Simulation summary

baddeleyite-type hafnium(IV) oxide, La substitutional on Hf neighboring a Zr substitutional on Hf, charge 0, spin 1/2, about C1 symmetry, nucleus: O with 2 Hf at 2.04 to 2.10 Å, 1 O at 2.09 Å and 1 La at 2.36 Å, with the most spin; PBEsol on HSE06 geometries; isotropic ¹⁷O hyperfine coupling a: -35.7 MHz; axial ¹⁷O hyperfine coupling b (A∥ = a + 2b): -67.1 MHz; quadrupole coupling eQVzz/h of ¹⁷O: -6.33 MHz; net spin on the atom (in its Voronoi cell): 0.418 electrons
rutile magnesium difluoride (P4_2/mnm), Au interstitial; r²SCAN (remark: the spin is unsure; a lower state may be missing); unpaired electrons (charge +1): 0.0; unpaired electrons (charge -1): 0.0
reaction Al(N(CH3)2)(Me-amd)* → Al(N(CH3)2)* + Me-amd* on Al-terminated Ni2Al3(10-11), Me-amd: N,N'-dimethylacetamidinate; harmonic transition-state theory on r²SCAN+rVV10//rev-vdW-DF2 (remark: the same calculation in rev-vdW-DF2 missed its lab check on barriers); log10 of the forward rate constant in s⁻¹ (200 °C): 4.6; log10 of the forward rate constant in s⁻¹ (300 °C): 6.2; log10 of the forward rate constant in s⁻¹ (400 °C): 7.3; log10 of the backward rate constant in s⁻¹ (300 °C, per site at unit coverages): 3.9
Rh(cod)Cp adsorbed on Rh(211) precovered with 7.9 NH per nm², 1.78 nm² cell, cod: 1,5-cyclooctadiene; rev-vdW-DF2; longest Rh-C bond length within the adsorbate: 2.30 Å; longest C-C bond length within the adsorbate: 1.54 Å
cubic diamond (carbon), Ge at a substitutional site neighboring interstitial C, most stable configuration of each charge state; r²SCAN (remark: the spin is unsure); relaxation volume (charge 0): 21.6 Å³; slope of the formation energy with tensile biaxial strain in the (001) plane (charge 0, minimum over orientations): -1277 meV/%; slope of the formation energy with tensile biaxial strain in the (001) plane (charge 0, maximum over orientations): -707 meV/%; slope of the formation energy with tensile strain under uniaxial stress along [110] (charge 0, minimum over orientations): -677 meV/%; slope of the formation energy with tensile strain under uniaxial stress along [110] (charge 0, maximum over orientations): -327 meV/%
amorphous sp²-BN, reaction B-N + HCl → B-Cl + H-N of one molecule with one B-N bond, at a typical 1.44 Å bond making B–N–B angles of 110° and 119°, target B bonded to 3 N, leaving N to 3 B; PBE0-D3(BJ) on r²SCAN+rVV10 geometries (remark: barely checked against measurements; the glass is a bond-switching model; probably about 0.2 eV too low, to judge by coupled cluster on molecules; the highest of 2 saddles; a higher saddle may lie on the way); transition-state energy (relative to the free gas and the empty glass): 2.10 eV; activation barrier (from the molecule's lowest state beside the bond): 1.84 eV
zinc-blende GaP (F-43m), vacancy of P next to interstitial H, charge -1, spin 1/2, about Cs symmetry, nucleus: Ga with 1 H at 1.59 Å and 3 P at 2.35 to 2.38 Å, 3.75 Å from the atom with the most spin; PBEsol on HSE06 geometries (remark: the isotropic part lacks core polarization); isotropic ⁶⁹Ga hyperfine coupling a: 272 MHz; axial ⁶⁹Ga hyperfine coupling b (A∥ = a + 2b): 11.3 MHz
indium zinc oxide (amorphous, 1 In per 1 Zn), O atom (bonded to 2 In and 2 Zn; 3.81 Å from the defect) (the lower in coupling of 2 such) at interstitial H (charge -1; as a hydroxyl; nearest metals In at 2.6 Å, In at 2.7 Å, In at 3.2 Å, In at 3.2 Å and In at 3.4 Å); LAK on r²SCAN geometries (remark: such values missed their lab check; a learned potential made the glass; it may ionize in a larger cell; metals trap two of the electrons, and in HSE06 such forms are almost never as stable as charge +1); quadrupole coupling C_Q of ¹⁷O: -3.06 MHz
(01-12)-oriented InF3 surface, ligand transfer F* + AlCl(CH3)2 → Cl* + AlF(CH3)2, which hands Cl to a top In atom (originally bonded to 6 F; already with 1 Cl in place of as many F), 1.17 nm² supercell; HSE06-D3(BJ)//r²SCAN+rVV10 (remark: not checked against measurements; other bonds change too); reaction energy (from the separated reactants to the separated products): -0.23 eV; reaction energy (from the separated reactants to the adsorbed products, before desorption): -2.49 eV; desorption energy of the gaseous product: 2.26 eV
O vacancy in the near-interface region of SiO2 on polar-face Al0.25Ga0.75N, N-face (000-1) Al0.25Ga0.75N/a-SiO2 interface 2, site 5.8 Å into the SiO2, bonded to 2 Si, EF = E_VBM of Al0.25Ga0.75N, μ from O2 molecules; HISS (remark: one site in one model; a nearby site is lower; a lower state of another sort isn't counted; not converged with the cell's size; not checked against measurements); formation energy (charge +2): 2.21 eV
2H-tungsten(IV) sulfide (P6_3/mmc), Cl substitutional on S, net spin moment: 0 μB for charge +1, 1 μB for charge 0; r²SCAN (remark: this method missed its lab check); transition level above valence band (+1/0): 0.89 eV; transition level below conduction band (+1/0): 0.20 eV
reactant complex of the gas-phase abstraction Nb((CH3)3CN)(N(CH3)2)3 + OH → Nb(CH3C(CH2)(CH3)N)(N(CH3)2)3 + H2O, doublet spin state; ωB97M-V//ωB97X-D3(BJ) (remark: not checked against measurements); enthalpy at 298 K relative to the separated reactants: -200.5 kJ/mol
initial TS of In–As bond oxidation in In(OH)2(H2O)–AsH2 (InAs cluster model) by H2O2 in aqueous solution, 2 further explicit waters, etchant at 1 mol/L, multistep oxidation; at this point: In-O forms and H transfer; ωB97M-V/SMD//B3LYP-D4; In-As Wiberg bond order (bond to the leaving group): 1; intrinsic atomic orbital charge on the central In: 1.29 e; intrinsic atomic orbital charge on the leaving As: -0.10 e; In-O Wiberg bond order (forming bond): 0.17
one Cl atom replacing one O atom in amorphous In-Ga oxide (In:Ga atomic ratio 3:1), site: O, original bond lengths: O–Ga 1.89 and 1.98 Å, O–In 2.15 and 2.45 Å; r²SCAN (remark: a learned potential made the glass; not checked against measurements; one site in one model; includes a lasting rearrangement of the glass); Fermi level, counted upwards from the conduction band minimum, at which the ion takes two electrons and parts into a neutral O vacancy and a distant ion (charge +1): 1.19 eV
indium zinc oxide (amorphous, 1 In per 2 Zn), O atom (neighbours Zn at 2.00 Å (which has 4 O), In at 2.12 Å (5 O), In at 2.17 Å (5 O), In at 2.42 Å (6 O); 2.68 Å from the defect) at an O vacancy (charge +2; the missing O was bonded to 2 In and 2 Zn; nearest metals Zn at 2.2 Å, Zn at 2.7 Å, In at 2.8 Å, In at 3.0 Å and Zn at 3.1 Å); HSE06 ΔSCF on r²SCAN geometries (remark: not checked against measurements; a learned potential made the glass; without the cell's charged background, about 0.2 eV higher per unit of positive charge); core-level O 1s binding-energy shift (relative to its element's mean in the defect-free film): -0.03 eV
the gas-phase protolysis NbH3Cp2 + CH3OH → NbH2(CH3O)Cp2 + H2; ωB97M-V//ωB97X-D3(BJ) (remark: this method missed its lab check on transition metals' reaction enthalpies); reaction enthalpy at 298 K: -0.2 kJ/mol; Gibbs energy of reaction at 100 °C and 1 bar: 14.1 kJ/mol; Gibbs energy of reaction at 200 °C and 1 bar: 18.0 kJ/mol; Gibbs energy of reaction at 300 °C and 1 bar: 21.5 kJ/mol; Gibbs energy of reaction at 400 °C and 1 bar: 24.9 kJ/mol
gas-phase proton-transfer reaction Ta(NH2)2Cl3 + NH3 → Ta(NH2)3Cl2 + HCl; r²SCAN-D4//ωB97X-D3(BJ) (remark: the same calculation in ωB97M-V missed its lab check on activation energies; the saddle lies below the separated products); activation enthalpy at 298 K (from separated reactants, singlet path): 24.2 kJ/mol
a-In–Ga–Zn–O with cation ratio In:Ga:Zn = 2:3:1, O atom (bonded to 2 In and 1 Ga at 1.88 to 2.18 Å), no defects, quench #3; r²SCAN (remark: such values missed their lab check; a learned potential made the glass); quadrupole coupling C_Q of ¹⁷O: 3.58 MHz; field-gradient asymmetry η: 0.71
α-cristobalite SiO2(101) surface with 4.9 single silanol groups per nm², C atom (in C12H31GaN3; bonded to 2 H, N and C; C-N 1.47 Å, C-C 1.52 Å; one of 4 alike) of reacted Ga(NEt2)3 (turned into C12H31GaN3 (with H from the slab, on O)), θ = 0.61 nm⁻²; r²SCAN ΔSCF on r²SCAN+rVV10 geometries (remark: not checked against measurements; other products may be lower); core-level C 1s binding-energy shift (relative to C bonded to 2 H, N and C in gaseous Ga(NEt2)3): 0.17 eV; initial-state part of the C 1s shift (relative to C bonded to 2 H, N and C in gaseous Ga(NEt2)3): 0.79 eV; final-state (screening) part of the C 1s shift (relative to C bonded to 2 H, N and C in gaseous Ga(NEt2)3): -0.62 eV
a-In–Ga–Zn–O with cation ratio In:Ga:Zn = 2:1:3, Zn atom (bonded to 4 O; 3.94 Å from the defect) at an O vacancy with one H 2.6 Å away (charge -1; as H on metal; the missing O was bonded to 3 In and 1 Zn; the metals nearest to the vacant site are In at 1.8 Å, Zn at 2.3 Å, In at 2.3 Å, In at 2.6 Å and Zn at 2.8 Å); HSE06 on r²SCAN geometries (remark: such values missed their lab check; a learned potential made the glass; it may ionize in a larger cell; metals trap two of the electrons, and in HSE06 such forms are almost never as stable as charge +1); quadrupole coupling C_Q of ⁶⁷Zn: 24.0 MHz
Al,Mo-codoped polar orthorhombic Hf0.5Zr0.5O2 (Pca2₁) with 12.5% Al and 6.25% Mo on the cation sites, zero external stress, random alloy modelled by one Hf13Zr13Al4Mo2O64 SQS; r²SCAN+rVV10; effective coordination number of Mo: 4.7; mean bond length of Mo: 1.859 Å; effective coordination number of O: 2.9; mean bond length of O: 2.064 Å
anatase-type TiO2 with Ti-site co-doping by 1 Mg and 2 Sb per 16 formula units, lowest-energy configuration found, zero stress, space group C2, axes of the ideal anatase cell with a ≤ b; PBEsol on r²SCAN+rVV10 geometries (remark: this method missed its lab check); optical permittivity along a: 6.03; optical permittivity along b: 6.03; optical permittivity along c: 5.71
zinc-blende carborundum, Li substitutional on Si, 1 × 10^20 defects per cm^3, each with charge -1 and 2 unpaired electrons, no phonon scattering by free carriers; PBEsol (partly with r²SCAN force constants) + T-matrix and Boltzmann transport (remark: the same calculation in r2SCAN missed its lab check on dopants that give free carriers; the defect's scattering is probably a little low; leaves out scattering by the defect's spin or reorientation; may not be converged in the phonon mesh; rough, as its electronic state depends on the k-points; sensitive to a small gap between the defect's levels); lattice thermal conductivity at 200 K: 318 W/(m K); lattice thermal conductivity at 400 K: 170 W/(m K); lattice thermal conductivity at 600 K: 120 W/(m K)
aqueous cleavage of the Si-O bond of Si(OH)-O at a corner of the cube Si8O12, whose other corners bear H (a cluster model of SiO2) by HF, associative attack at 1 molar etchant, with 3 more water molecules included explicitly; ωB97M-V/SMD//B3LYP-D4 (remark: this method missed its lab check); gas-phase electronic part of the Gibbs energy barrier at 25 °C: 25.1 kJ/mol; continuum solvation part of the Gibbs energy barrier at 25 °C: -20.0 kJ/mol; thermal enthalpy part of the Gibbs energy barrier at 25 °C: -0.8 kJ/mol